DFT results

monoclinic ZnWO4 / r²SCAN+D3 / highest phonon at Γ with LO-TO splitting 906 cm⁻¹
Nb2CAs MAX phase / vdW-DF-cx (remark: the same as without the splitting, since it is a metal in vdW-DF-cx) / highest phonon at Γ with LO-TO splitting 625 cm⁻¹